Simulation summary

According to r2SCAN meta-GGA, Y5Ge3 on Ge(001) has an interface energy of 0.210 J/m². According to r2SCAN meta-GGA, the GaAs(110)–Ti₂AlC interface has an interface energy of -0.215 J/m². According to r2SCAN meta-GGA, HfGe2 on Ge(110) has an interface energy of 1.07 J/m². At the r2SCAN meta-GGA level, the AlAs(110)–C₄₉-TiSi₂ interface shows an interface energy of 1.42 J/m². At the r2SCAN meta-GGA level, the SiGe(110)–Sc₃Si₅ interface shows an interface energy of 0.894 J/m². At the r2SCAN meta-GGA level, the Ga₂AsSb(001)–PtGe interface shows an interface energy of 0.443 J/m². At the r2SCAN meta-GGA level, the Ga₂AsP(001)–Ti₅Si₃ interface shows an interface energy of 0.367 J/m². At the r2SCAN meta-GGA level, the BeTe(110)–Sn interface shows an interface energy of 0.600 J/m². At the r2SCAN meta-GGA level, the AlP(001)–Ti₅Si₃ interface shows an interface energy of 0.769 J/m². According to r2SCAN meta-GGA, the CdZnTe₂(001)–TaSi₂ interface has an interface energy of 1.55 J/m². At the r2SCAN meta-GGA level, CoAl on ZnS(110) shows an interface energy of 1.09 J/m². According to r2SCAN meta-GGA, the Ga₂AsSb(110)–NiSi interface has an interface energy of 1.01 J/m².